With rev-vdW-DF2, we obtain for the elementary step SiFI* → SiI* + F* at the Si/Ti-terminated (0001) surface of Ti5Si3 (remark: the program warned about an electronic state; the barrier may be too low, as DFT didn't follow the whole path) a F-Si bond length in the transition state (breaking bond) of 2.41 Å, a magnitude of the imaginary frequency at the transition state in the rigid-slab approximation of 133 cm^-1, a net QTAIM charge on the adsorbate in the transition state of -1.11 e and a zero-point energy contribution to the forward activation barrier of -0.02 eV.